Simulation summary

| Formula | Space group | Case | Functional | Result | observed |
|---|---|---|---|---|---|
| S2 W1 | P6₃/mmc | freestanding sheet, 1-layer-thick film | r²SCAN+rVV10 | ΔHf -0.90 eV atom⁻¹ | - |
| SiO2 | Pna21 | (010) surface, 10.7 Å film | PBE | EA 4.38 eV | SiO2 (amorphous): electron affinity = 0.9 eV (298 K) |